DFT results

lithium zinc silicide (Li₂ZnSi₂) (I4₁/amd) by r2SCAN meta-GGA => maximum phonon frequency ω_max at the Gamma point (no NAC) 439 cm⁻¹, wavenumber of the softest optical phonon 111 cm⁻¹, rms vibrational wavenumber 287 cm⁻¹
Lu2OSI2 (P21/m) by r2SCAN+D4 => mean atomic volume 28.9 Å^3/atom
YBi2O3Cl3 (C2/m) by r2SCAN+D4 => low-frequency dielectric constant 23.7
CaBeI4 (Cmcm) by r2SCAN+rVV10 => E_form -1.18 eV per atom
LaPS₄ (I4₁/acd) by r2SCAN+rVV10 => low-frequency dielectric constant 9.5
Ti₂NH₂ (P3̄m1) by r2SCAN meta-GGA => net magnetization 0.00 μB per atom
yttrium oxide (Y₂O) (I4₁/amd) by r2SCAN meta-GGA => calculated band gap 0.00 eV
grumiplucite (Bi₂HgS₄) by r2SCAN meta-GGA => net magnetization 0.00 μB per atom
SmMnSbO (P4/nmm), element: Mn by PBEsol+U+V (U and V by linear response) (remark: 4f moments left out) => largest atomic magnetic moment from PBEsol+U+V 4.35 Bohr magnetons
barium iridium boride (Ba₇Ir₁₂B₁₂) (R3̄m) by r2SCAN meta-GGA (remark: the magnetic order is undecided) => net magnetization 0.03 μB per atom
LiSnSb (R3m) by r2SCAN meta-GGA => net magnetization 0.00 μB per atom
Li4MoO5 (P-1) by HSE06 hybrid DFT => calculated band gap 4.34 eV
strontium thorium bromide (SrThBr₆) (Pmma) by r2SCAN+rVV10 => net magnetization 0.00 μB per atom
lithium zinc fluoride (Li₂ZnF₄) (C2/m) by HSE06 hybrid DFT => calculated Eg (direct) 7.68 eV
ZrTaRu2 (Fm-3m) by r2SCAN meta-GGA (remark: the magnetic order is undecided) => net magnetization 0.08 μB per atom
mercury tantalum fluoride (HgTaF₆) (C2/m) by HSE06 hybrid DFT (remark: without LO-TO splitting) => maximum zone-center phonon frequency (no LO-TO splitting) 711 cm⁻¹